Task: estimate the ωB97M-V//ωB97X-D3(BJ) result for the gas-phase dissociative ionization e⁻ + InMe2(NMe3) → InMe(NMe3)⁺ + CH3 + 2 e⁻ (remark: not checked against measurements).
Answer: thermochemical threshold E$_{th}$(0 K) 7.74 eV

Task: estimate the r2SCAN-D4/SMD//B3LYP-D4 result for the aqueous cleavage of the Si-N bond of SiF3-NHSiH3 (a cluster model of silicon nitride) by water (helped by F⁻) (3 further explicit waters, etchant at 1 mol/L, associative path) (remark: this method missed its lab check).
Answer: Gibbs free energy change for forming the third intermediate (adduct) from the isolated reactants at 25 °C -57.3 kJ/mol, TS4 Gibbs energy ΔG referenced to the separate reactants at 25 °C (Si–F bond rupture) 8.6 kJ/mol, ΔG for forming the fourth intermediate, an adduct, from the isolated reactants at 25 °C -25.6 kJ/mol, Gibbs energy of the fifth transition state relative to the separated reactants (Si-O forms, 25 °C) -2.8 kJ/mol, ΔG(INT5, adduct) at 25 °C relative to separated reactants -27.5 kJ/mol and Gibbs energy of the sixth transition state relative to the separated reactants (Si-N breaks and H transfer, 25 °C) -19.1 kJ/mol

Task: estimate the r2SCAN+rVV10 on rescaled r2SCAN geometries result for the V_Al–H complex in tetragonal NbAl$_3$ in I4/mmm, No. 139 (most stable of the nonequivalent Al vacancy sites) (remark: not checked against measurements; it has a very soft mode at the vacancy, so its vibrations are rough).
Answer: log10 of the vacancy concentration per host atom required to trap 50% of the H at 100 °C -13.4, log10 of the vacancy concentration per host atom required to trap 50% of the H at 400 °C -8.0 and log10 of the vacancy concentration per host atom required to trap 50% of the H at 800 °C -5.5

Task: estimate the scalar-relativistic r2SCAN result for the isolated neutral Zn–Ag diatomic system (unrestricted formalism, lowest electronic state obtained).
Answer: expectation value of the S² operator with the atoms 1.3 Å apart 0.76, expectation value of the S² operator with the atoms 1.4 Å apart 0.76, expectation value of the S² operator with the atoms 1.5 Å apart 0.76, expectation value of the S² operator with the atoms 1.6 Å apart 0.76, expectation value of the S² operator with the atoms 1.8 Å apart 0.76 and expectation value of the S² operator with the atoms 2 Å apart 0.77

Task: estimate the PBE0-D3(BJ) result for gaseous [VCl4]2 (remark: a ground state's spin is unsure).
Answer: distance from the central V to the ligand Cl atom 2.123 Å, intrinsic atomic orbital (IAO) charge of the central V atom 1.16 e, net atomic charge of the central vanadium atom by Bader partitioning 1.88 e and r(M···M) between the two central atoms 4.923 Å

Q: What does rev-vdW-DF2 give for gaseous WBr4S, the monomer of W2Br8S2 (from the crystal with space group P21/c, 2 formula units per primitive cell)?
A: The dipole moment μ is 0.67 D and the minimum harmonic wave number is 34 cm-1.

Q: What does transition-state theory on ωB97M-V//r2SCAN+rVV10 give for the reaction PH3(g) + H* → PH2* + H2(g) (exchange with a surface group; the two bonds swap partners) at a surface Si atom on H-terminated Si$_{0.5}$Ge$_{0.5}$(001)-(2×1) at the in-plane lattice parameter of Si (−2.0% strain) (periodic surface cell, 2.36 nm²) (remark: not checked against measurements; one random arrangement of the alloy)?
A: The decadic logarithm of the rate per available site in 1/s, from the gas phase over the barrier, at 1 Torr and 400 °C is -14.3, the decadic logarithm of the rate per available site in 1/s, from the gas phase over the barrier, at 1 Torr and 600 °C is -10.3, the decadic logarithm of the rate per available site in 1/s, from the gas phase over the barrier, at 1 Torr and 800 °C is -7.7, the decadic logarithm of the rate per available site in 1/s, from the gas phase over the barrier, at 1 Torr and 1000 °C is -5.9, the log10[k(400 °C)/s⁻¹], starting from the adsorbed state is -6.8 and the log10[k(600 °C)/s⁻¹], starting from the adsorbed state is -2.6.

Q: What does r2SCAN meta-GGA give for oxygen interstitial defect in amorphous In-Ga-Zn oxide of metal composition In:Ga:Zn = 2:3:1 (site with a peroxide local minimum at q = 0, O–cation distances 2.10 Å (In) and 2.13 Å (In) at one end, 1.91 Å (Ga) and 2.33 Å (In) at the other) (remark: a learned potential made the glass; not checked against measurements, and a related check on crystals missed; a single hole may be bound too weakly; one site in one model; a lower form of another sort isn't counted)?
A: The E$_c$ − ε(0/−) is 0.75 eV, the E$_c$ − ε(−/2−) is 1.09 eV, the ε(0/−) − E$_v$ is 0.87 eV and the ε(−/2−) − E$_v$ is 0.53 eV.

Q: What does RPBE ΔSCF on r2SCAN+rVV10 geometries give for a Cr atom (in C4CrO4; bonded to 4 C, and to 3 Ru of the surface) of reacted Cr(CO)6 (split into C4CrO4 (on Ru) and 2 × CO (on Ru)) on Ru(0001) (clean surface) (surface concentration Γ = 0.99 nm⁻²) (remark: its lab check passed, but had no case like this; its calibration, in a metal, may not carry over; other products may be lower; less sure for a transition metal in a compound)?
A: The Cr 2p3/2 binding energy (referenced to the Fermi level, calibrated to one measured line) is 573.74 eV.

Q: What does PBEsol ΔSCF on r2SCAN+rVV10 geometries give for a surface Ge atom (bonded to 3 Ge, and to C of the adsorbate; 0.4 Å below the adsorbate-free surface's top heavy atom) beside reacted InMe3 (split into C2H6In (on Ge) and CH3 (on Ge)) on adsorbate-free Ge(100) with buckled Ge-Ge dimers in a p(2×2) arrangement (surface concentration Γ = 0.78 nm⁻²) (remark: its lab check passed, but had no case like this; a 3p hole stands in for the 3d one; other products may be lower)?
A: The BE(Ge 3d5/2) relative to E$_{vac}$ of the surface prior to adsorption (single-line experimental calibration) is 33.77 eV and the Ge 3d5/2 chemical shift referenced to the substrate's own Ge 3d5/2 line is -0.05 eV.

Task: estimate the rev-vdW-DF2 result for CH$_2$NH(ads) → CHNH(ads) + H(ads) on the Rh(111) surface.
Answer: stretched C-H bond length in the TS geometry (bond breaking) 1.45 Å, absolute value of the transition-state imaginary frequency, frozen slab 693 cm-1, net QTAIM charge on the adsorbate in the transition state -0.26 e and change in forward activation energy on including zero-point energy -0.13 eV

Q: What does r2SCAN with HSE06 band edges give for Ti$_{Nb}$ in rhombohedral LiNbO$_3$ in R3c, No. 161 (remark: this method missed its lab check on levels)?
A: The zero-phonon line for electron capture in charge state 0 is 3.94 eV, the relaxation energy E$_{rel}$ (electron capture, initial charge 0) is 1.16 eV, the mean phonon energy E$_{ph}$ for capture of an electron by the 0 charge state is 58 meV, the lower limit of the Huang-Rhys parameter for electron capture at q = 0 is 20.0, the classical barrier height E$_b$ for radiationless electron capture at defect charge 0 is 1.66 eV and the luminescence band width at 300 K for capture of an electron by the defect with charge 0 is 0.68 eV.

Q: What does r2SCAN+rVV10 give for GaMe2Cl adsorbed on α-cristobalite SiO2(101) with 4.9 single silanols per nm² (molecular adsorbate, areal density 0.61 nm⁻²)?
A: The Q$_{Bader}$(adsorbate), net is 0.00 e and the adsorption-induced vacuum level shift is 0.10 eV.

Q: What does r2SCAN meta-GGA give for H$_{i}$–V$_{O}$ in c-In$_2$O$_3$ (charge state +1) (remark: the H fills the vacancy)?
A: The QTAIM charge of a single O atom 3.3 Å away from the defect centre is -1.28 e, the QTAIM charge of a single O atom 3.6 Å away from the defect centre is -1.28 e and the QTAIM charge of a single O atom 3.7 Å away from the defect centre is -1.28 e.

Q: What does r2SCAN meta-GGA give for near-interface Si_Hf in an a-HfO$_2$/a-InGaZnO$_4$ stack (a-HfO$_2$ side, 2.5 Å from interface 2, site with 6 O nearest neighbors) (remark: one site in one model; includes a wider rearrangement of the stack; the same calculation in HSE06 missed its lab check)?
A: The effective correlation energy U_eff at charge state +1 is -0.70 eV.

Task: estimate the r2SCAN meta-GGA result for fluorine interstitial (F_i) in amorphous In-Ga oxide with In:Ga = 2:1 (fluoride site at q = -1, bond lengths F–Ga 1.87 Å and F–In 2.24 Å, E$_F$ at the CBM, referenced to ½F$_2$) (remark: a learned potential made the glass; not checked against measurements; one site in one model).
Answer: defect formation energy E^f[X^q] for q = -1 -2.91 eV

Q: What does HSE06 hybrid DFT give for a molecule of O$_2$ occupying an interstice in an amorphous oxide of Ga and Zn in the atomic ratio 1:5 (at a site beside a void where it rests at charge 0 as a triplet O2 molecule, with O bonded to Zn at 2.44 Å, and O bonded to Zn at 2.40 Å) (remark: a learned potential made the glass; not checked against measurements, and a related check on crystals missed; one site in one model)?
A: The E$_c$ − ε(0/2−) is 1.00 eV, the E$_c$ − ε(0/−) is 1.05 eV and the E$_c$ − ε(−/2−) is 0.94 eV.

Task: estimate the r2SCAN meta-GGA result for a freestanding 1.83 nm thick membrane with (100) surface orientation, made of cubic Nb in Im$\bar{3}$m, No. 229 (number of atomic layers N = 11).
Answer: optimized spacing between layers 1 and 2, counted from the top surface 1.442 Å, optimized spacing between layers 2 and 3, counted from the top surface 1.655 Å and optimized spacing between layers 3 and 4, counted from the top surface 1.716 Å

Task: estimate the ωB97M-V//ωB97X-D3(BJ) result for the gas-phase dissociation MnMe(CO)⁻ → Mn(CO) + CH3⁻ (remark: not checked against measurements; spin-contaminated; a ligand is only loosely held, with no true bond).
Answer: dissociation energy at 0 K 2.65 eV

Q: What does rev-vdW-DF2 give for free-standing ML TiS$_3$ with N incorporated on an interior S lattice site (remark: not checked against measurements)?
A: The charge-neutral formation energy with respect to N$_2$ gas and α-sulfur is 2.31 eV.

Task: estimate the B2GP-PLYP-D3(BJ)//ωB97X-D3(BJ) result for the gas-phase dissociation Si(iPr)Cl2 → Si(iPr)Cl + Cl (remark: not checked against measurements).
Answer: D_0 3.43 eV

Q: What does HSE06-D3(BJ)//r2SCAN+rVV10 give for the etch step (*N)3Si(NH2) + HF(g) + H2O(g) → (*N)3SiF + H2O(g) + NH3(g) (HF replacing NH2, with H2O as the proton's relay) on a-Si$_3$N$_4$ with 4.3 NH$_2$/nm² and 4.3 NH/nm² (initial coordination shell of the reacting Si: 4 N at 1.73, 1.73, 1.79 and 1.79 Å, scissile bond 1.73 Å, supercell area 1.16 nm²) (remark: its edge-sharing tetrahedra may be unusually reactive; one patch of a glass that a learned potential made; one site of one small amorphous model; the surface is metastable, as it has a lower form)?
A: The calculated thin-slab E$_{gap}$ incl. surface states after reaction and desorption of any volatile product is 4.56 eV, the E$_{HOMO}$ − E$_{vac}$ of the slab (after the step, any gaseous product desorbed) is -5.56 eV and the lowest unoccupied energy level of the slab relative to vacuum after the reaction step and removal of any gaseous product is -1.00 eV.

Q: What does PBEsol with a finer k-mesh on r2SCAN+rVV10 geometries give for a shorted capacitor of polar (Pca21) Hf0.5Zr0.5O2 (111) between Ru(0001) electrodes (6 cation planes thick, ordered alloy, hcp Ru strained to fit the film, abrupt single-domain model, polarization counted from cubic fluorite, with Nb in place of all the outermost cations and 1/2 O added for each outermost cation at its top interface, polarized away from the top interface) (remark: the same calculation in HSE06 missed its lab check)?
A: The electron Schottky barrier height with polarization pointing away from the interface is 1.23 eV, the electron Schottky barrier height with polarization pointing toward the interface is 1.75 eV, the Φ$_p$ (P pointing away from the interface) is 2.77 eV and the hole Schottky barrier height with polarization pointing toward the interface is 2.25 eV.

Task: estimate the r2SCAN meta-GGA result for one Cl atom replacing one O atom in amorphous In-Ga-Zn oxide (In:Ga:Zn atomic ratio 1:4:1) (O site originally coordinated by Ga (1.82 Å), Zn (1.96 Å) and In (2.08 Å), E$_F$ at the CBM, referenced to ½Cl$_2$ and ½O$_2$) (remark: a learned potential made the glass; not checked against measurements; one site in one model).
Answer: defect formation energy E^f[X^q] for q = +1 1.84 eV